Computed values

CaVB$_4$ (space group P6/mmm)
functional: HSE06 hybrid DFT
K$_0$: 194 GPa

Cs$_3$NaS (space group Pm-3m)
functional: r2SCAN meta-GGA
average electron effective mass: 0.32 m₀

layered hexagonal MgMoN$_2$
functional: HSE12
calculated E$_g$: 1.42 eV

BaLaSi2 (space group Cmcm)
functional: r2SCAN meta-GGA
λ: 0.337
electron mean free path λ (300 K): 4.185 nm

Ba2LaRuO6 (space group R-3), biaxial ε_∥ = +1.5%, (0001) plane
functional: HISS
remark: not the ground state
calculated E$_g$: 3.22 eV

Co$_4$Zn (space group I4/m), external pressure of 12 GPa
functional: r2SCAN meta-GGA
density of states N(E) averaged over approximately E$_F$ ± 0.2 eV: 0.682 states/eV per atom
spin polarisation near the Fermi level: -60.17 %
largest atomic spin magnetic moment: 1.799 Bohr magnetons

Sc$_2$ZrIn (space group P4/mmm)
functional: HSE06 hybrid DFT
elastic tensor component C$_{13}$: 65.96 GPa
elastic tensor component C$_{33}$: 89.02 GPa
elastic tensor component C$_{44}$: 84.37 GPa
isotropic Poisson ratio (VRH): 0.246
polycrystalline longitudinal elastic wave velocity v$_l$: 5.109 km/s
polycrystalline shear wave velocity: 2.964 km/s

GeBiTe3 (space group R-3), +3% uniaxial strain along [1-100]
functional: HSE06+D3(BJ)
remark: without LO-TO splitting
highest phonon wavenumber at q = 0 (without LO–TO splitting): 301 1/cm

MgCdSSe (space group P3m1), at 4 GPa
functional: r2SCAN meta-GGA
volume strain ε$_V$: -6.201 %

Ti$_2$PdNi$_3$Al$_2$ (space group P-4m2), +3% shear, axes [001] and [100]
functional: DFT (PBEsol)
frequency of the lowest Γ-point optical mode (negative values denote imaginary frequencies): 77.71 1/cm

Nb$_5$Ru$_3$ (space group P4/mmm)
functional: DFT (PBEsol)
ΔE$_f$: -0.15 eV/atom

Ga3AlN2P2 (space group Cm), +1.5% uniaxial strain along [010], other dimensions held
functional: HSE06 hybrid DFT
calculated E$_g$ (direct): 0.924 eV
E$_{strain}$: 2.494 meV per atom
applied uniaxial stress (σ > 0 for tension): 3.429 GPa